- Si(100)-(2×1), with one I on each dimer atom, etch step (*Si)2(*SiI)SiI + Br(g) → (*Si)2SiIBr + *SiI• (Br• breaking the Si-Si dimer bond), 1.18 nm² cell: HSE06-D3(BJ)//r²SCAN+rVV10 with a ωB97M-V cluster correction (remark: not checked against measurements; includes the strain of a crowded layer; without the halogen atom's spin-orbit coupling) adsorption energy before reaction (negative if bound) -0.40 eV
- (101) surface of α-cristobalite SiO2 with 4.9 Q³ silanols per nm², reaction Ga-O-H* + Sn(NMe2)4 → Ga-O-Sn(NMe2)3* + HNMe2 (next cycle's ligand exchange; following O-H* + GaMe3 → O-GaMe2* + CH4 and then O-GaMe2* + H2O → O-GaMe(OH)* + CH4 and then O-GaMe(OH)* + H2O → O-Ga(OH)2* + CH4; the grafted Ga is bonded to one O and one OH of the surface), 1.63 nm² cell: RPBE//r²SCAN+rVV10 (remark: not checked against measurements; includes a rearrangement of the surface; the starting surface has a lower form) adsorption energy before reaction (negative if bound) -0.31 eV
- Ge(100)-(2×1):H, one H per surface dimer atom, reaction Ge-H* + Ta(NMe2)5 → Ge-NMe2* + TaH(NMe2)4 (ligand's swap with surface hydrogen), 1.28 nm² cell: HSE06-D3(BJ)//r²SCAN+rVV10 (remark: not checked against measurements) adsorption energy before reaction (negative if bound) -1.01 eV, reaction energy (from the separated reactants to the separated products) 0.37 eV, reaction energy (from the separated reactants to the adsorbed products, before desorption) -0.51 eV, desorption energy of the gaseous product 0.87 eV
- otherwise H-covered diamond(110), reaction H(g) + F* → HF(g) (abstraction by a radical) at a surface C atom, a neighbouring C bears H, 1.07 nm² cell: ωB97M-V//r²SCAN+rVV10 with a CCSD(T) cluster correction (remark: not checked against measurements) adsorption energy before reaction (negative if bound) 0.01 eV, reaction energy (from the separated reactants to the separated products) -1.11 eV, reaction energy (from the separated reactants to the adsorbed products, before desorption) -1.16 eV, desorption energy of the gaseous product 0.05 eV
- 4H-SiC(0001) passivated by one H per top Si atom, reaction Si-H* + WF6 → Si-WF5* + HF (ligand exchange on a hydrogen-ended surface), 0.98 nm² cell: r²SCAN+rVV10 (remark: not checked against measurements; on the hexagonally stacked one of this polytype's two terraces) adsorption energy before reaction (negative if bound) -0.22 eV, reaction energy (from the separated reactants to the separated products) 2.28 eV, reaction energy (from the separated reactants to the adsorbed products, before desorption) 2.31 eV, desorption energy of the gaseous product -0.03 eV
- GaN(0001):Cl (3 Cl per 4 top Ga), ligand transfer Cl* + Hacac → acac* + HCl, which hands acac to a top Ga atom (originally bonded to 3 N and 2 Cl), 1.05 nm² cell: HSE06-D3(BJ)//r²SCAN+rVV10 (remark: not checked against measurements; the polar slab has an unscreened field) adsorption energy before reaction (negative if bound) -0.47 eV
- LaF3(0001), ligand transfer F* + SiBr(CH3)3 → Br* + SiF(CH3)3, which hands Br to a top La atom (originally bonded to 9 F), 1.33 nm² cell: r²SCAN+rVV10 (remark: not checked against measurements) adsorption energy before reaction (negative if bound) -0.64 eV, reaction energy (from the separated reactants to the separated products) -0.65 eV, reaction energy (from the separated reactants to the adsorbed products, before desorption) -0.37 eV